{"compound": "In2Y6C", "space_group": "Fm-3m", "method": "PBEsol", "Poisson's ratio from the Hill-averaged bulk and shear moduli": 0.217, "v_L (polycrystal) [km s⁻¹]": 4.612, "polycrystalline transverse sound velocity [km s⁻¹]": 2.774, "Debye characteristic temperature from elastic data [K]": 311.5}
{"compound": "Fe3CaO4", "space_group": "Pm-3m", "method": "PBEsol", "Poisson's ratio from the Hill-averaged bulk and shear moduli": 0.335, "v_L (polycrystal) [km s⁻¹]": 6.971, "polycrystalline transverse sound velocity [km s⁻¹]": 3.474, "Debye characteristic temperature from elastic data [K]": 530.5}
{"compound": "Fe2RuOsP4", "space_group": "Pm", "method": "r2SCAN", "Poisson's ratio from the Hill-averaged bulk and shear moduli": 0.259, "v_L (polycrystal) [km s⁻¹]": 6.622, "polycrystalline transverse sound velocity [km s⁻¹]": 3.776, "Debye characteristic temperature from elastic data [K]": 540.2}
{"compound": "PbSnGe4Si10", "space_group": "Amm2", "method": "PBEsol", "Poisson's ratio from the Hill-averaged bulk and shear moduli": 0.230, "v_L (polycrystal) [km s⁻¹]": 5.913, "polycrystalline transverse sound velocity [km s⁻¹]": 3.500, "Debye characteristic temperature from elastic data [K]": 408.8}
{"compound": "Cu3Ti5", "space_group": "Im-3m", "method": "EAM (force field)", "Poisson's ratio from the Hill-averaged bulk and shear moduli": 0.376, "v_L (polycrystal) [km s⁻¹]": 5.030, "polycrystalline transverse sound velocity [km s⁻¹]": 2.240, "Debye characteristic temperature from elastic data [K]": 301.2}
{"compound": "cobalt monocarbide", "space_group": "Fm-3m", "method": "PBEsol", "Poisson's ratio from the Hill-averaged bulk and shear moduli": 0.396, "v_L (polycrystal) [km s⁻¹]": 7.652, "polycrystalline transverse sound velocity [km s⁻¹]": 3.181, "Debye characteristic temperature from elastic data [K]": 541.1}
{"compound": "Ni2SnO4", "space_group": "Fd-3m", "method": "rigid-ion Morse (force field)", "Poisson's ratio from the Hill-averaged bulk and shear moduli": 0.358, "v_L (polycrystal) [km s⁻¹]": 6.047, "polycrystalline transverse sound velocity [km s⁻¹]": 2.845, "Debye characteristic temperature from elastic data [K]": 424.5}
{"compound": "iron", "space_group": "Fm-3m", "measured": "Fe (Im-3m): longitudinal speed of sound = 5900 m/s (typical value), Debye temperature = 453 K (calorimetric, fitted to heat capacity curve); Fe (phase not stated): transverse speed of sound = 3240 m/s, or 3.24 km/s (polycrystal, 293 K, isotropic, unbounded solid); Fe (α): Poisson's ratio = 0.29 (298 K, isotropic solid)", "method": "PBEsol", "Poisson's ratio from the Hill-averaged bulk and shear moduli": 0.252, "v_L (polycrystal) [km s⁻¹]": 7.811, "polycrystalline transverse sound velocity [km s⁻¹]": 4.499, "Debye characteristic temperature from elastic data [K]": 694.0}